According to r2SCAN+rVV10, the (101) K1 Na2 Nb1 S4 surface (P-421c) (against: InP) (remark: about 1.8 eV more on a face of like energy) has a semilocal ionisation energy of 4.51 eV and a semilocal electron affinity of 2.20 eV. According to r2SCAN+rVV10, the (102) surface of Ba2AsF (P21/c) has a semilocal ionisation energy of 2.66 eV and a semilocal electron affinity of 1.13 eV. According to r2SCAN+U+rVV10, the (010) surface of columbite-type NiV2O6 (Pbcn) has a semilocal ionisation energy of 8.15 eV and a semilocal electron affinity of 6.05 eV. At the r2SCAN meta-GGA level, the (010) orthorhombic barium orthosilicate surface (Pnma) shows a semilocal ionisation energy of 5.48 eV and a semilocal electron affinity of 0.08 eV. At the r2SCAN+rVV10 level, the (001) surface of Zn3GaS4Cl (P-4) shows a semilocal ionisation energy of 8.22 eV and a semilocal electron affinity of 5.77 eV. According to r2SCAN+rVV10, the (0001) Ag2 F30 Hg4 Ni3 surface (R-3) has a semilocal ionisation energy of 10.83 eV and a semilocal electron affinity of 9.27 eV. According to r2SCAN+rVV10, the (001) F6 Li2 V1 surface (P-1) has a semilocal ionisation energy of 7.61 eV and a semilocal electron affinity of 7.23 eV. At the r2SCAN+rVV10 level, the (010) Mg8 N12 P3 Sb1 surface (Cm) (remark: a learned potential puts a cut that couldn't be used 0.27 J/m² lower) shows a semilocal ionisation energy of 4.16 eV and a semilocal electron affinity of 1.13 eV. According to r2SCAN+rVV10, the (001) surface of CdZn3(SeH)Se3Cl (P21/m) (remark: about 1.1 eV less on a face of like energy) has a semilocal ionisation energy of 6.81 eV and a semilocal electron affinity of 4.81 eV. At the r2SCAN+rVV10 level, the (100) aluminium arsenate surface (I41md) shows a semilocal ionisation energy of 8.02 eV and a semilocal electron affinity of 6.33 eV. At the r2SCAN+rVV10 level, the (011) zinc selenate surface (Pnma) shows a semilocal ionisation energy of 8.64 eV and a semilocal electron affinity of 5.57 eV. According to r2SCAN+rVV10, the (001) Ba2 Li1 Mg4 O24 P4 Tl1 W2 surface (C2) has a semilocal ionisation energy of 9.75 eV and a semilocal electron affinity of 6.82 eV. At the r2SCAN+rVV10 level, the (101) cadmium peroxide surface (Pnnm) shows a semilocal ionisation energy of 4.94 eV and a semilocal electron affinity of 3.57 eV. At the r2SCAN+rVV10 level, the (001) caesium telluride surface (Pnma) (remark: about 0.8 eV more on a face of like energy) shows a semilocal ionisation energy of 2.99 eV and a semilocal electron affinity of 0.50 eV. According to r2SCAN+rVV10, the (010) La6 N6 O3 Si2 surface (P-1) (remark: about 0.6 eV less on a face of like energy) has a semilocal ionisation energy of 2.81 eV and a semilocal electron affinity of 2.27 eV. According to r2SCAN+rVV10, the (0001) N4 Na2 Sr1 Th2 surface (R-3m) has a semilocal ionisation energy of 1.57 eV and a semilocal electron affinity of -0.23 eV.